formula & space group & case & method & remark & result \\
\hline
silicon & - & $\mathrm{Au_{Si}}$-$\mathrm{Li_{i}}$, ground-state structure at each charge state q & hybrid DFT (HSE06) & the spin is unsure & defect level E(0/-1) − E$_{v}$, hydrostatic strain with ΔV/V₀ = -1.5% 0.737 eV; defect level E(0/-1) − E$_{v}$, hydrostatic strain with ΔV/V₀ = +1.5% 0.742 eV; (0/-1) transition level above the valence band maximum under -2% biaxial (001) in-plane strain, for the lowest-energy orientation 0.685 eV; (0/-1) transition level above the valence band maximum under +2% biaxial (001) in-plane strain, for the lowest-energy orientation 0.539 eV; (0/-1) charge transition level above the VBM at -1% strain under uniaxial stress along [110], most favorable defect orientation 0.636 eV; (0/-1) charge transition level above the VBM at +1% strain under uniaxial stress along [110], most favorable defect orientation 0.725 eV \\
4H-SiC & P63mc & Si on C's site next to a vacancy of C, in its lowest form at each charge & hybrid DFT (HSE06) & not checked against measurements & defect level E(+2/+1) − E$_{v}$, hydrostatic strain with ΔV/V₀ = -1.5% 1.232 eV; defect level E(+2/+1) − E$_{v}$, hydrostatic strain with ΔV/V₀ = +1.5% 1.282 eV; defect level E(+2/+1) − E$_{v}$, (001) biaxial strain of -2% 1.122 eV; (+2/+1) charge transition level above the VBM at -1% strain under uniaxial stress along [100], most favorable defect orientation 1.149 eV; (+2/+1) charge transition level above the VBM at +1% strain under uniaxial stress along [100], most favorable defect orientation 1.212 eV \\